Simulation summary

Within SCAN+rVV10, S-site Cr in orthorhombic InS in No. 58 (1 in 16) (remark: doubtful: it includes the strain energy of another functional's geometry) is found to have a substitution energy E_sub of 4.03 eV.